Simulation summary

Formula & Space group & Case & Method & Remark & Result \\
\hline
stannite-type SnZnCu2S4 & - & Hf-for-Sn substitution (Hf(Sn)), on 1 of 4 sublattice sites & HSE06 & - & theoretical largest spacing between adjacent energy levels near the Fermi level 1.503 eV; theoretical E_gap (HOMO-LUMO) 1.503 eV \\
Al3N2As & P3m1, No. 156 & - & r2SCAN & - & lattice parameter a 3.373 Å; unit-cell edge length c 16.83 Å \\
rhombohedral FeBiO3 & - & Mo-for-Fe substitution (Mo(Fe)), on 1 of 6 sublattice sites & r2SCAN+rVV10 & - & cell spin magnetic moment 2 μB; largest single-site spin moment (m_max) 3.897 μB \\
Au4Ba3 & - & film, in (010) orientation,, approx. thickness 12 Å, Ni instead of the outermost Au & r2SCAN & - & WF 2.3 eV \\
(010) Sc7Y3 surface & C2/m, No. 12 & 4.7 Å thick & PBEsol & - & mean density of states in a window of roughly ±0.2 eV centred on EF 3.103 states/eV per atom \\
Zr5C3Sn2 & P-1, No. 2 & - & r2SCAN & - & lattice parameter a 3.374 Å; lattice constant b 3.374 Å; unit-cell edge length c 17.42 Å \\
Cd3HgSe4 & Pm & neutral Cd-on-Hg antisite, under -1.2% of biaxial strain in the (100) plane ({0001} on the underlying hexagonal axes), 32-atom cell, from the pure elements & PBEsol & - & E_form -0.8 eV \\
(010) Zn2BeS3 surface & Imm2, No. 44 & 5.5 Å thick & LDA & doubtful: the result may owe much to the strain of another method's geometry & theoretical electronic band gap 2.5 eV \\
MoVSiGe3 & Cm, No. 8 & - & r2SCAN & - & bulk modulus 170 GPa \\
ReVMo2Te8 & Imm2, No. 44 & neutral Te vacancy (Vac(Te)) (site 4 of 4), periodic cell with 24 atoms & rVV10 & doubtful: the moment doesn't fit the electron count, so bands are partly filled on this k-mesh & theoretical E_gap (HOMO-LUMO) 0.000 eV \\
RhCoAs2S2 & P21, No. 4 & - & revTPSS & - & median ħω of optical transitions 2.972 eV \\
(001) RhLaSi2 surface & Cmcm, No. 63 & 8.4 Å thick & r2SCAN & doubtful: it includes the strain energy of another functional's geometry & γ_surf 1.3 J/m^2 \\
Sc3RhCo2Ge3 & Amm2 & (010) surface, 5.5 Å film & HISS & - & WF 3.4 eV \\
Ga2InPAs2 & P3m1, No. 156 & C-for-P substitution (C(P)) (site 2 of 2), on 1 of 8 sublattice sites & MS-B86bl & doubtful: the moment doesn't fit the electron count, so bands are partly filled on this k-mesh & cell spin magnetic moment 0.552 μB; largest single-site spin moment (m_max) 0.028 μB \\
TiGeO4 & Pmmm, No. 47 & Cl-for-O substitution (Cl(O)) (next to 1 Ge and 2 Ti), on 1 of 24 sublattice sites & LDA & - & theoretical largest spacing between adjacent energy levels near the Fermi level 1.042 eV; theoretical E_gap (HOMO-LUMO) 0.000 eV \\
(100) Ti2HfGe2 surface & P4/mbm, No. 127 & 10.4 Å thick & r2SCAN & - & mean density of states in a window of roughly ±0.2 eV centred on EF 0.871 states/eV per atom \\
(100) SnGe2Se2Te surface & Cmc21, No. 36 & 8.7 Å thick & LDA & - & conduction band minimum below the vacuum level 4.0 eV \\
IrWNb6 & Amm2, No. 38 & neutral W-on-Ir antisite (W(Ir)), 32-atom supercell, referenced to the pure elements & r2SCAN+SOC & doubtful: it includes the strain energy of another functional's geometry & E_form 1.7 eV \\
Ti2InAl & P4/mmm & - & r2SCAN & - & mean density of states in a window of roughly ±0.4 eV centred on EF 0.750 states/eV per atom \\
(100) TiZrN surface & Pmn21, No. 31 & 7.9 Å thick & r2SCAN & - & γ_surf 2.4 J/m^2 \\
VS2N3Cl2 & P-1, No. 2 & neutral N vacancy (Vac(N)) (next to 1 S and 1 V), periodic cell with 32 atoms & LDA & - & cell spin magnetic moment 1 μB; largest single-site spin moment (m_max) 0.698 μB \\
Co2PtNi9 & P4/mmm & - & rMS-RPBEl & - & mean density of states in a window of roughly ±0.4 eV centred on EF 1.102 states/eV per atom; spin polarization ratio near the Fermi energy -67.53 %; largest single-site spin moment (m_max) 1.936 μB \\
InGa6Sb7 & P1 & neutral Sb vacancy (site 2 of 7), 28-atom cell, from the pure elements & r2SCAN+D3(BJ) & - & E_form 2.6 eV \\
Cu2MnZrS4 & Fmm2 & - & HSE06 & - & theoretical largest spacing between adjacent energy levels near the Fermi level 2.436 eV; theoretical E_gap (HOMO-LUMO) 2.436 eV; largest single-site spin moment (m_max) 4.444 μB \\